Pd3Co (space group P63/mmc) by LAK => magnetic moment per atom 0.8 μ_B/atom [lab value: Pd3Co (phase not stated): saturation moment per atom 0.84 μB]
Co2Pt5Ni3 (space group C2/m), +1.6% biaxial strain in the (001) plane, other dimensions held by DFT-PBEsol => magnetic moment per atom 0.8 μ_B/atom
La3Ni2O7 (space group I4/mmm) by DFT-r2SCAN => magnetic moment per atom 0.2 μ_B/atom
Ca4Co3Ir3Pb2 (space group R-3m), +1% biaxial strain in the (0001) plane by DFT-PBEsol => magnetic moment per atom 0.3 μ_B/atom
CsVSb (space group P4/nmm) by DFT-PBEsol => magnetic moment per atom 0.0 μ_B/atom
Fe4Ge (space group I4/m), spins up-up-down by BEEF-vdW => magnetic moment per atom 0.5 μ_B/atom
LiLa2FeO6 (space group R-3), -3% biaxial strain in the (11-20) plane by DFT-HSE06 (remark: not the ground state) => magnetic moment per atom 0.3 μ_B/atom
MnIn2SnO6 (space group R3) by DFT-HSE06 => magnetic moment per atom 0.5 μ_B/atom
Ti5MoFe6 (space group Immm), +2.4% uniaxial strain along [100] by DFT-PBEsol => magnetic moment per atom 0.1 μ_B/atom
CoPt3Al2 (space group P4mm) by LDA (VWN) (remark: doubtful) => magnetic moment per atom 0.1 μ_B/atom
MnGaSn (space group I4/mmm), spins alternating (110) planes by DFT-r2SCAN => magnetic moment per atom 0.0 μ_B/atom
ZrV2O6 (space group Cm), spins parallel by r2SCAN-L => magnetic moment per atom 0.2 μ_B/atom